Simulation summary

With DFT (r2SCAN), we obtain for Au3 Ti1 (space group Pm-3m, No. 221) a near-Fermi-level density of states (DOS, window half-width ≈ 0.2 eV) of 0.914 states/eV per atom, a mean Fermi velocity ⟨v<sub>F</sub>⟩ of 3.543 10⁵ m/s, a DOS spin polarization near E<sub>F</sub> of 44.19 % and a maximum site-projected spin moment of 1.463 Bohr magnetons.
Calculations on Al2 Fe1 Ni1 (space group P4/mmm, No. 123) with hybrid DFT (HSE06) yield a near-Fermi-level density of states (DOS, window half-width ≈ 0.2 eV) of 0.228 states/eV per atom and a mean Fermi velocity ⟨v<sub>F</sub>⟩ of 6.736 10⁵ m/s.
Calculations on Hf1 Ru1 Sc1 (space group Pmmm, No. 47) (+1.5% uniaxial strain along [010]) with DFT-PBEsol yield a near-Fermi-level density of states (DOS, window half-width ≈ 0.4 eV) of 0.803 states/eV per atom, a strain-induced change in total energy of 1.844 meV per atom and a longitudinal stress in uniaxial tension (+) or compression (−) of 2.212 GPa.
With hybrid DFT (HSE06), we obtain for HgAl2Po4 (space group I-4) (+1% biaxial strain in the (001) plane) a lattice constant a of 6.448 Å, a unit-cell edge length c of 12.09 Å, a crystal density of 7.205 g/cm³, an average nearest-neighbor distance of 2.767 Å, a shortest bond length from Hg to its first coordination sphere of 2.945 Å and a maximum first-shell Hg–neighbour separation r<sub>max</sub> of 2.945 Å.
With SCAN+rVV10, we obtain for S4 Sn3 Te2 (space group P3m1, No. 156) (+2% biaxial strain in the (0001) plane) a near-Fermi-level density of states (DOS, window half-width ≈ 0.2 eV) of 0.220 states/eV per atom, a strain-induced change in total energy of 6.316 meV per atom and a ⟨σ<sub>∥</sub>⟩ (tension positive) of 1.968 GPa.
Calculations on Mo8 Ni2 Ta1 (space group C2/m, No. 12) with EAM (force field) yield a bulk modulus B<sub>0</sub> of 202 GPa.
Calculations on Hg3 S4 Zn1 (space group Amm2, No. 38) with PET-OMAD-S (machine-learned potential) yield a Voigt–Reuss–Hill shear modulus of 18.11 GPa, an E<sub>Hill</sub> of 49.47 GPa, a Poisson's ratio ν<sub>H</sub> in the Hill approximation of 0.366, a longitudinal wave speed c<sub>L</sub> in a polycrystal of 3.506 km s⁻¹, a polycrystalline transverse sound velocity of 1.611 km s⁻¹ and a Debye temperature derived from elastic moduli of 188.2 K.
Calculations on In1 Ni4 (space group Immm, No. 71) (spins ferromagnetic) with DFT-PBEsol yield a formation energy of 0.0 eV/atom.
Calculations on Au1 Sb1 Sn1 (space group F-43m, No. 216) with MS2 yield a volume per atom of 25 Å³ per atom.
Calculations on Bi1 Li3 Se4 (space group I-42m, No. 121) with DFT-PBEsol yield a directionally averaged hole effective mass (harmonic mean) of 0.409 m_e and an optical transition energy (median) of 2.022 eV.
Calculations on Cd5 Sc4 Ti1 (space group P4/mmm, No. 123) with TM yield a formation energy of -0.2 eV/atom.
With PBEsol+DMFT, we obtain for Mn1 Pd1 (space group P4/mmm, No. 123) a maximum PM-phase persistent d-shell moment of 3.844 Bohr magnetons and a largest equal-time local magnetic moment of any d shell of 3.945 Bohr magnetons.
Calculations on Ag1 Ge2 Hf1 (space group P4/nmm, No. 129) with hybrid DFT (HSE06) yield a lowest Γ-point phonon frequency excluding acoustic modes (imaginary reported as negative) of 72.23 cm⁻¹.
With MACE-MPA-0 (machine-learned potential), we obtain for Pt1 Ru1 W2 (space group Pmmm, No. 47) a volume per atom of 15 Å³ per atom.
With PBEsol+SOC, we obtain for Al1 B2 V2 (space group Cmmm, No. 65) (on the lattice of Mn2AlB2) a magnetization M of 0.1 μB per atom.
With DFT (r2SCAN), we obtain for ZnMn2CrO6 (space group R3) (+1.5% biaxial strain in the (0001) plane) (remark: doubtful: the cell's symmetry or starting geometry may have kept it from a lower structure) a near-Fermi-level density of states (DOS, window half-width ≈ 0.2 eV) of 0.207 states/eV per atom and a DOS spin polarization near E<sub>F</sub> of 100 %.
Calculations on Ag3 Au1 S6 (space group P1, No. 1) with DFT-PBEsol yield a bulk modulus B<sub>0</sub> of 42 GPa.
With rev-vdW-DF2+U, we obtain for Gd3Si2 (space group P4/mbm) a near-Fermi-level density of states (DOS, window half-width ≈ 0.2 eV) of 0.811 states/eV per atom, a DOS spin polarization near E<sub>F</sub> of 16.98 % and a maximum site-projected spin moment of 7.069 Bohr magnetons.
Calculations on TiPdZn6 (space group C2/m) with DFT (r2SCAN) yield a computed E<sub>gap</sub> of 0.0 eV.
Calculations on Ge2 S1 Sn2 Te3 (space group P4/mmm, No. 123) with DFT-PBEsol yield a formation energy of -0.2 eV/atom.
With DFT (LDA), we obtain for gamma-InSe (remark: doubtful: it includes the strain energy of another functional's geometry) a total energy with respect to the P63/mmc structure of -1.26 meV per atom.
With MACE-MPA-0 (machine-learned potential), we obtain for Ag1 Sc1 Si1 (space group P-62m, No. 189) a lowest Γ-point phonon frequency excluding acoustic modes (imaginary reported as negative) of 89.11 cm⁻¹.
With hybrid DFT (HSE06), we obtain for Cu2 Ho1 Ir3 (space group P6/mmm, No. 191) (on the lattice of HoCo3Cu2) a computed E<sub>gap</sub> of 0.0 eV.
Calculations on monoclinic benzene (C6H6) (space group P21/c) with DFT (LDA) yield a computed smallest direct gap of 4.107 eV.